Computed values

We ran PBEsol+DMFT on Zr2Ti4NbN7 (R-3m, rhombohedral) and found that its largest screened d-shell local moment in the paramagnetic phase is 0.100 μB and its largest instantaneous d-shell magnetic moment is 1.607 μB.

We ran PBEsol on the (100) BaZn2Al5 surface (Immm, orthorhombic) (film thickness 6.3 Å) and found that its work function φ is 3.86 eV.

When a neutral Al vacancy (site 1 of 2) in TiAl3N4 (I4/mmm, tetragonal) (40-atom cell, μi = μi(pure element)) is calculated with HSE06 (remark: doubtful: it includes the strain energy of another functional's geometry), the formation enthalpy is 0.07 eV.

We ran PBEsol on Zn-site Sb (next to 2 S and 2 Se) in ordered Cd0.4Zn0.6S0.4Se0.6 (Imm2, orthorhombic) (1 out of 9) (remark: doubtful: the moment doesn't fit the electron count, so bands are partly filled on this k-mesh) and found that its total spin moment per cell is 0.668 μB and its largest local magnetic moment (spin contribution) is 0.183 μB.

When a neutral Se interstitial in Ge4SSe3 (Pm) (32-atom cell, from the pure elements) is calculated with HSE06 (remark: doubtful: it includes the strain energy of another functional's geometry), the formation enthalpy is 1.49 eV.

We ran r²SCAN on the (10-10) surface of SrNiCu2Ga4 (R-3m) (5.9 Å film) and found that its average nearest-neighbor distance is 2.521 Å, its distance between the top and bottom atomic planes of the slab is 5.667 Å and its min. internuclear distance is 2.289 Å.

We ran PBEsol+DMFT on CaFeRuSiP (Imm2, orthorhombic) and found that its largest screened d-shell local moment in the paramagnetic phase is 0.441 μB, its largest instantaneous d-shell magnetic moment is 1.736 μB and its mass enhancement factor is 1.394.

When Sn3Sb2Se6 (P-31m, trigonal) is calculated with HSE06 (remark: doubtful), the average DOS within approximately ±0.4 eV of the Fermi level is 0.103 states/eV per atom.

We ran r²SCAN+rVV10+SOC on In-site Pb (site 1 of 2) in In4GaAlAs6 (C222, orthorhombic) (1 out of 8) (remark: doubtful: it includes the strain energy of another functional's geometry) and found that its substitution energy E_sub is 1.52 eV.

When Cd substituting for Al in a sheet of MgAl2Se4 (1 in 8) is calculated with mBEEF (remark: doubtful: the moment doesn't fit the electron count, so bands are partly filled on this k-mesh), the total spin moment per cell is 0.778 μB and the largest local magnetic moment (spin contribution) is 0.170 μB.

We ran r²SCAN+D3(BJ) on ScZr5N6 (C2/m, monoclinic) and found that its formation enthalpy is -2.09 eV/atom.

When the (11-20) Cu3Sn surface (P63/mmc, hexagonal) (film thickness 5.5 Å) is calculated with r²SCAN, the surface energy is 0.96 J/m^2.